Simulation summary

formula & symmetry & case & functional & remark & result \\
\hline
La$_2$TiNbGe$_2$ & P-4m2 & (001)-plane biaxial strain: +1% & PBEsol & - & DOS near E$_F$ (about ±0.2 eV) 1.073 states/eV per atom; ΔE vs. the undeformed cell 1.728 meV/atom; average in-plane normal stress (+ tensile, − compressive) 1.001 GPa \\
Ga$_2$AlNSb$_2$ & Imm2 & - & mBEEF & - & DOS near E$_F$ (about ±0.2 eV) 0.110 states/eV per atom \\
MgY$_3$C & Pm-3m & - & PBEsol & doubtful: the average over energy may be far from the value at the Fermi level itself, and can even change the other way & DOS near E$_F$ (about ±0.2 eV) 1.381 states/eV per atom \\
W3VN4 & P3m1 & - & HSE06 & - & DOS near E$_F$ (about ±0.2 eV) 0.460 states/eV per atom; spin polarization around the Fermi energy 35.69 %; max. atomic spin moment m$_s$ 1.091 Bohr magnetons \\
BaMg$_2$Pt & R3m & - & PBEsol & - & DOS near E$_F$ (about ±0.2 eV) 0.616 states/eV per atom; average Fermi velocity 4.459 10⁵ m/s; Hill-averaged shear modulus G$_H$ 11.80 GPa; E$_{Hill}$ 32.12 GPa; C11 70.57 GPa; C12 43.85 GPa \\
NbMoSi & P-62m & - & PBEsol & - & DOS near E$_F$ (about ±0.2 eV) 0.390 states/eV per atom; Hill-averaged shear modulus G$_H$ 121.1 GPa; E$_{Hill}$ 309.6 GPa; C11 390.6 GPa; C12 164.3 GPa; C13 161.8 GPa \\
MgYPdAg & F-43m & - & WC & - & DOS near E$_F$ (about ±0.2 eV) 0.637 states/eV per atom; average Fermi velocity 6.116 10⁵ m/s \\
Sc$_2$PO & R-3m & - & r²SCAN & - & DOS near E$_F$ (about ±0.2 eV) 0.343 states/eV per atom; average Fermi velocity 5.634 10⁵ m/s; direction-averaged Drude plasma frequency 4.741 eV; unscreened plasma energy in the basal plane 4.415 eV; Drude plasma frequency for light polarized along c 5.334 eV; orientation-averaged ρλ product 13.57 10⁻¹⁶ Ω m² \\
PbZn$_4$SeTe$_4$ & I4/mmm & - & rev-vdW-DF2 & - & DOS near E$_F$ (about ±0.2 eV) 0.438 states/eV per atom \\
AlGa$_3$N$_3$As & Cm & - & r²SCAN & - & DOS near E$_F$ (about ±0.2 eV) 0.062 states/eV per atom \\
Mn$_2$CoSn & F-43m & (111)-plane biaxial strain: -1% & r²SCAN & - & DOS near E$_F$ (about ±0.2 eV) 0.288 states/eV per atom; average Fermi velocity 6.222 10⁵ m/s; ΔE vs. the undeformed cell 2.404 meV/atom; average in-plane normal stress (+ tensile, − compressive) -2.588 GPa \\
NbTaCo & Imma & - & WC & - & DOS near E$_F$ (about ±0.2 eV) 1.268 states/eV per atom \\
Na$_2$InPb & F-43m & - & LDA & - & DOS near E$_F$ (about ±0.2 eV) 0.590 states/eV per atom; average Fermi velocity 6.732 10⁵ m/s; C11 28.24 GPa; C12 32.46 GPa; C44 8.87 GPa \\
AuAsTe$_4$ & C2/m & under uniaxial strain of +1.5% in the [100] direction & PBEsol & - & DOS near E$_F$ (about ±0.2 eV) 0.503 states/eV per atom; ΔE vs. the undeformed cell 0.707 meV/atom; uniaxial stress (tension positive) 0.592 GPa \\
FeSi & Pm-3m & -2% biaxial strain in the (111) plane & PBEsol & - & DOS near E$_F$ (about ±0.2 eV) 0.331 states/eV per atom; average Fermi velocity 1.662 10⁵ m/s; ΔE vs. the undeformed cell 10.53 meV/atom; average in-plane normal stress (+ tensile, − compressive) -8.829 GPa \\
MgNiCuZn & F-43m & at a pressure of 2.5 GPa & SCAN & - & DOS near E$_F$ (about ±0.2 eV) 0.401 states/eV per atom; average Fermi velocity 8.023 10⁵ m/s \\
Ta$_3$V$_2$ & I4/mmm & - & SCAN & - & DOS near E$_F$ (about ±0.2 eV) 1.591 states/eV per atom \\
WC-type NbN & P-6m2 & +3.6% shear strain between [11-20] and [0001] & LDA & - & DOS near E$_F$ (about ±0.2 eV) 0.137 states/eV per atom; ΔE vs. the undeformed cell 10.45 meV/atom; shear stress τ 8.679 GPa \\
WMoSiGe$_3$ & Cm & - & HSE06 & - & DOS near E$_F$ (about ±0.2 eV) 0.072 states/eV per atom; Hill-averaged shear modulus G$_H$ 175.2 GPa; E$_{Hill}$ 408.1 GPa; Hill-averaged Poisson ratio 0.165; polycrystalline longitudinal sound velocity 6.592 km s⁻¹; polycrystalline transverse sound velocity 4.177 km s⁻¹ \\
Al$_2$SbAs & P4/mmm & uniaxial ε_[110] = +2.4%, ε$_⊥$ = 0 & r2SCAN+SOC & - & DOS near E$_F$ (about ±0.2 eV) 0.475 states/eV per atom; average Fermi velocity 6.164 10⁵ m/s; uniaxial stress (tension positive) 2.971 GPa \\
HfTaCSb & P6$_3$mc & keeping the HfZrCSb lattice & HSE06 & - & DOS near E$_F$ (about ±0.2 eV) 0.328 states/eV per atom \\
Mg$_2$RuCd & Imm2 & keeping the Mg$_2$RuIn lattice & WC & - & DOS near E$_F$ (about ±0.2 eV) 0.554 states/eV per atom; average Fermi velocity 4.439 10⁵ m/s \\
TiNiCo$_5$ & P4/mmm & - & AM05 & - & DOS near E$_F$ (about ±0.2 eV) 1.359 states/eV per atom; spin polarization around the Fermi energy -67.76 %; max. atomic spin moment m$_s$ 1.602 Bohr magnetons \\
tetragonal YC$_2$ & - & (001)-plane biaxial strain: -2% & HSE06 & - & DOS near E$_F$ (about ±0.2 eV) 0.218 states/eV per atom; average Fermi velocity 10.74 10⁵ m/s; ΔE vs. the undeformed cell 9.660 meV/atom; average in-plane normal stress (+ tensile, − compressive) -5.888 GPa \\